formula; system; method; remark; ¹⁷O QCC (C_Q) [MHz]; electric field gradient asymmetry parameter
underdense amorphous InGaZnO4 of density 5.53 g/cm³; "O atom (bonded to 3 Ga; 2.80 Å from the defect) at an O vacancy (charge 0; the missing O was bonded to 2 Ga and 2 Zn; nearest metals Ga at 1.2 Å, Zn at 1.8 Å, Zn at 1.9 Å, Ga at 2.6 Å and Ga at 2.9 Å)"; DFT-r2SCAN; "such values missed their lab check; a learned potential made the glass"; 6.31; 0.37